{"formula": "pristine C54 TiSi2(001)", "case": "surface Ti atom (bonded to 8 Si, and to O and C of the adsorbate; 0.1 Å above the adsorbate-free surface's top heavy atom) beside reacted Co(CO)3(NO) (split into C3CoO3 (on Si and Ti), N (on Si and Ti) and O (on Si and Ti)), areal coverage of 0.64 per square nanometer", "xc": "r²SCAN ΔSCF on r²SCAN+rVV10 geometries", "remark": "its lab check passed, but had no case like this; the thin slab distorts; the surface is metastable, as it has a lower form; its calibration, in a metal, may not carry over; other products may be lower", "binding energy of the Ti 2p3/2 photoemission line (zero at the Fermi level, calibrated using one measured line) [eV]": 454.05}
{"formula": "hydroxylated hexagonal La2O3(0001) surface at a coverage of 10.0 OH nm⁻²", "case": "Ti atom (in C4H13N2OTi; bonded to O and 2 N, and to 2 O of the surface) of the adsorbed product of the step O-Ti(NMe2)3* + H2O → O-Ti(NMe2)2(OH)* + HNMe2 (earlier: Ti(NMe2)4 binds at O-H and loses NMe2 as HNMe2), areal coverage of 0.83 per square nanometer", "xc": "PBEsol ΔSCF on r²SCAN+rVV10 geometries", "remark": "its lab check passed, but had no case like this; one of several forms of this termination; the surface is metastable, as it has a lower form; its calibration, in a metal, may not carry over; the product may have lower forms; a little less sure, as it converged slowly; less sure for a transition metal in a compound", "Ti 2p3/2 binding energy (referenced to the vacuum level of the adsorbate-free surface, calibrated to one measured line) [eV]": 459.57}
{"formula": "Hf0.5Zr0.5O2 (orthorhombic) between TiN(111) contacts", "case": "Ti atom (bonded to 1 H at 1.79 Å, 3 N at 2.06 to 2.12 Å and 1 O at 2.54 Å; bonded to the added H; in the electrode's outer plane that the polarization points away from) at interstitial H (1.8 Å into the orthorhombic Hf0.5Zr0.5O2 from the electrode's outer plane that the polarization points away from) in a stack", "xc": "PBEsol ΔSCF on r²SCAN geometries", "remark": "atoms' shifts narrowly missed their lab check; one small model of the interface; the stack's own moments are left out", "Ti 2p3/2 CEBE (zero at EF, scale calibrated to one measured line) [eV]": 455.16, "Ti 2p core-level shift relative to the mean binding energy inside the defect-free electrode [eV]": -0.40, "initial-state part of ΔEB(Ti 2p) w.r.t. the mean EB of interior electrode sites with the defect absent [eV]": -0.44, "Ti 2p CLS, final-state part (ref. electrode interior mean, no defect) [eV]": 0.04}
{"formula": "F–Si(100)(2×1) with one Si–F bond per dimer atom", "case": "Ti atom (in C6H18N3Ti; bonded to 3 N, and to F of the surface) of reacted Ti(NMe2)4 (split into C6H18FN3Ti (with F from the slab, with no bond to the surface) and C2H6N (on Si)), areal coverage of 0.85 per square nanometer", "xc": "HSE06 ΔSCF on r²SCAN+rVV10 geometries", "remark": "its lab check passed, but had no case like this; its calibration, in a metal, may not carry over; other products may be lower; less sure for a transition metal in a compound", "Ti 2p3/2 binding energy (referenced to the vacuum level of the adsorbate-free surface, calibrated to one measured line) [eV]": 461.76}
{"formula": "hydroxylated (-111) surface of monoclinic HfO2 with 2.3 terminal and 2.3 bridging OH groups per nm²", "case": "Ti atom (bonded to 4 O, and to O of the surface) of intact adsorbed Ti(OMe)4, areal coverage of 0.76 per square nanometer", "xc": "HSE06 ΔSCF on r²SCAN+rVV10 geometries", "remark": "its lab check passed, but had no case like this; its calibration, in a metal, may not carry over; a bond of the surface opens; less sure, as electrons probably drifted into a level that the hole pulls down; less sure for a transition metal in a compound", "Ti 2p3/2 binding energy (referenced to the vacuum level of the adsorbate-free surface, calibrated to one measured line) [eV]": 463.57}
{"formula": "hydroxylated β-Ga2O3(010) (5.8 terminal OH/nm², 5.8 bridging OH/nm²)", "case": "Ti atom (in C9H21O3Ti; bonded to 3 O, and to 3 O of the surface) of the adsorbed product of the step O-H* + Ti(OiPr)4 → O-Ti(OiPr)3* + iPrOH, areal coverage of 0.73 per square nanometer", "xc": "HSE06 ΔSCF on r²SCAN+rVV10 geometries", "remark": "its lab check passed, but had no case like this; its calibration, in a metal, may not carry over; the product may have lower forms; less sure for a transition metal in a compound", "Ti 2p3/2 binding energy (referenced to the vacuum level of the adsorbate-free surface, calibrated to one measured line) [eV]": 463.25}
{"formula": "(111) facet of In2O3 in the bixbyite structure, hydroxylated to 3.4 bridging OH per nm²", "case": "Ti atom (in C6H18N3Ti; bonded to 3 N, and to O of the surface) of the adsorbed product of the step O-H* + Ti(NMe2)4 → O-Ti(NMe2)3* + HNMe2, areal coverage of 0.56 per square nanometer", "xc": "HSE06 ΔSCF on r²SCAN+rVV10 geometries", "remark": "its lab check passed, but had no case like this; its calibration, in a metal, may not carry over; the product may have lower forms; less sure for a transition metal in a compound", "Ti 2p3/2 binding energy (referenced to the vacuum level of the adsorbate-free surface, calibrated to one measured line) [eV]": 460.46}
{"formula": "AlN(10-10) with one NH2 on each surface Al atom and one H on each surface N atom", "case": "Ti atom (bonded to 4 Cl, and to 2 N of the surface) of intact adsorbed TiCl4, areal coverage of 1.08 per square nanometer", "xc": "PBEsol ΔSCF on r²SCAN+rVV10 geometries", "remark": "its lab check passed, but had no case like this; its calibration, in a metal, may not carry over; less sure, as electrons probably drifted into a level that the hole pulls down; less sure for a transition metal in a compound", "Ti 2p3/2 binding energy (referenced to the vacuum level of the adsorbate-free surface, calibrated to one measured line) [eV]": 461.37}